Computed values

Q: What does WC give for CaPtAs (Pmc2₁, no. 26)?
A: The computed gap between filled and empty levels is 0.000 eV.

Task: estimate the HSE06+D3(BJ) result for a niobium dopant on a hafnium site (next to 4 Se and 2 Te) in Hf₃ZrSe₅Te₃ (P1, no. 1) (sublattice concentration 1/6) (remark: doubtful: the moment doesn't fit the electron count, so bands are partly filled on this k-mesh).
Answer: computed gap between filled and empty levels 0.000 eV, net spin moment of the cell 1.5 μB and largest spin moment on one atom 0.884 μB

Task: estimate the r²SCAN+rVV10 result for a neutral missing molybdenum atom (site 2 of 4) in Mo₂STe₃ (Pmm2, no. 25) (24-atom simulation cell).
Answer: computed gap between filled and empty levels 0.000 eV

Q: What does GFN1-xTB (tight binding) give for Ge₁₁Si₅ (Cm, no. 8)?
A: The computed gap between filled and empty levels is 0.175 eV.

Task: estimate the HSE06 result for Rh substituting for Si in orthorhombic SiS2 (Ibam) (6.25% Rh).
Answer: computed gap between filled and empty levels 1.393 eV, net spin moment of the cell 1 μB and largest spin moment on one atom 0.487 μB

Task: estimate the HSE06 result for the neutral chlorine self-interstitial in Rb₂PdF₂Cl₂ (Cmmm, no. 65) (28-atom simulation cell).
Answer: computed gap between filled and empty levels 1.348 eV, net spin moment of the cell 1 μB and largest spin moment on one atom 0.290 μB

Q: What does HISS give for a neutral hafnium antisite on the tellurium site (next to 1 Hf and 2 Zr) in a sheet of HfZrS₂Te₂ (36-atom simulation cell)?
A: The computed gap between filled and empty levels is 0.251 eV.

Q: What does DD-PBE0 give for a palladium dopant on a cadmium site in wurtz-stannite Ag₂CdSiS₄ (sublattice concentration 1/4)?
A: The computed gap between filled and empty levels is 1.096 eV.

Q: What does LDA give for a silver dopant on an indium site in CuAu-ordered CuInS₂ (P4̄m2, no. 115) (sublattice concentration 1/8)?
A: The computed gap between filled and empty levels is 0.000 eV.

Q: What does HSE06 give for a neodymium dopant on a lanthanum site in rhombohedral LaGaO₃ (R3̄c, no. 167) (x_Nd = 12.5%)?
A: The computed gap between filled and empty levels is 5.047 eV, the net spin moment of the cell is 3 μB and the largest spin moment on one atom is 2.820 μB.

Task: estimate the LC-ωPBE result for a phosphorus dopant on a selenium site in Cs₂Cd₂OSe₂ (C2/m, no. 12) (sublattice concentration 1/8).
Answer: computed gap between filled and empty levels 5.835 eV, net spin moment of the cell 1 μB and largest spin moment on one atom 0.511 μB

Q: What does rVV10 give for AuGaTe2 (P1)?
A: The computed gap between filled and empty levels is 0.041 eV.